Simulation summary

HSE06 on r2SCAN geometries predicts that O replacing C at an edge-type threading dislocation with an a-type Burgers vector in carborundum [P6₃mc] (4H polytype, Burgers vector 1/3⟨11-20⟩, line along [0001], glide plane (1-100), lowest core structure found, one defect per 10.1 Å of line) (remark: not checked against measurements) has an equilibrium charge state q at the dislocation core for EF = E_VBM + Eg/2 of 0.00 e, a most stable charge state in the bulk with the Fermi level at mid-gap of 2 e, a charge transition level ε(+1/0) at the dislocation core, relative to the bulk VBM of 1.13 eV, a (+2/+1) transition level above the bulk valence band maximum for the defect in bulk material of 2.12 eV and a (+1/0) transition level above the bulk valence band maximum for the defect in bulk material of 2.31 eV.
DFT (r2SCAN) gives an Zn atom dissolved interstitially in amorphous ZrSiO₄ (Fermi level at mid-gap) (remark: not checked against measurements; a learned potential made the glass) a preferred charge state of 2 e.
HSE06 on r2SCAN geometries predicts that Ga-site Ni at the 90° As-core Shockley partial in gallium monoarsenide [F4̄3m] (Burgers vector 1/6⟨112⟩, line along ⟨110⟩, glide plane (111), core structure: glide set, with the double-period reconstruction, one defect per 16.0 Å of line) (remark: not checked against measurements) has an equilibrium charge state q at the dislocation core for EF = E_VBM + Eg/2 of -2 e, a most stable charge state in the bulk with the Fermi level at mid-gap of -1 e, a (0/-1) transition level above the bulk valence band maximum for the defect in bulk material of 0.11 eV and a (-1/-2) transition level above the bulk valence band maximum for the defect in bulk material of 1.26 eV.
HSE06 on r2SCAN geometries gives calcium interstitial at the extrinsic Frank partial in elemental silicon [Fd3̄m] (Burgers vector 1/3⟨111⟩, line along ⟨110⟩, fault plane (111), core structure: 5/7 ring, with every atom fourfold, one defect per 15.4 Å of line) (remark: not checked against measurements) an equilibrium charge state q at the dislocation core for EF = E_VBM + Eg/2 of 2 e, a most stable charge state in the bulk with the Fermi level at mid-gap of 2 e, a charge transition level ε(+2/+1) at the dislocation core, relative to the bulk VBM of 0.58 eV and a (+2/+1) transition level above the bulk valence band maximum for the defect in bulk material of 0.92 eV.
DFT (r2SCAN) gives an Zn atom dissolved interstitially in amorphous Zr₂Al₂O₇ (Fermi level at mid-gap) (remark: not checked against measurements; a learned potential made the glass) a preferred charge state of 2 e.
r2SCAN+rVV10 on r2SCAN geometries gives an extra Ga atom in amorphous Ta3N5 (Fermi level at mid-gap) (remark: not checked against measurements; a learned potential made the glass) a preferred charge state of 3 e.
PBEsol on r2SCAN geometries gives an Mo atom dissolved interstitially in amorphous ZrSiO₄ (Fermi level at mid-gap) (remark: not checked against measurements; a learned potential made the glass; a higher charge may be more stable) a preferred charge state of 4 e.